Measurements on EuO (Fm-3m) find a = 5.16 Å (B1 (NaCl)). Calculations on EuO (Fm3̄m, No. 225) with RPBE yield a lattice constant a of 5.134 angstrom.

In the lab, TbB4 (P4/mbm) shows a = 7.119, c = 4.029 Å (tetragonal). With revPBE+D3, we obtain for TbB₄ (P4/mbm, No. 127) a lattice constant a of 7.046 angstrom and a unit cell dimension c of 3.990 angstrom.